DFT results

amorphous In-Ga-Zn-O (In:Ga:Zn = 4:2:3), Zn atom (bonded to 5 O; 3.41 Å from the defect) at an O vacancy (charge 0; the missing O was bonded to 2 In and 1 Ga; nearest metals Ga at 1.4 Å, In at 1.8 Å, In at 2.3 Å, Zn at 2.7 Å and Zn at 3.4 Å) / r2SCAN (remark: such values missed their lab check; a learned potential made the glass) / quadrupole coupling C_Q of ⁶⁷Zn: 19.2 MHz / field-gradient asymmetry η: 0.60
non-crystalline InGaZnO4 formed by cooling at 3 kelvin per picosecond, Zn atom (bonded to 4 O at 1.85 to 2.09 Å), defect-free, melt-quenched sample 5 / LAK on r²SCAN geometries (remark: such values missed their lab check; a learned potential made the glass) / quadrupole coupling C_Q of ⁶⁷Zn: 26.8 MHz